Ga2AlP3 (space group Cc, No. 9), (010) slab, film 11.6 angstroms in thickness by HSE06 → mean distance to the closest neighbouring atom 2.344 Å, separation of the film's two opposite outermost atomic planes 10.07 Å, shortest interatomic distance d_min 2.320 Å